First-principles data

| formula | system | theory | remark | ¹⁷O QCC (C_Q) [MHz] | EFG tensor asymmetry |
|---|---|---|---|---|---|
| InGaZnO4 quenched into the amorphous state at 3 K ps⁻¹ | O atom (of a hydroxyl; neighbours Ga at 2.04 Å (which has 5 O), Zn at 2.16 Å (5 O), In at 2.18 Å (6 O); H at 1.001 Å; 1.0 Å from the defect) at interstitial H (charge +1; as a hydroxyl; nearest metals Zn at 2.3 Å, Ga at 2.4 Å, Zn at 2.4 Å, In at 2.6 Å and Zn at 2.7 Å) | r²SCAN | such values missed their lab check; a learned potential made the glass | -4.57 | 0.83 |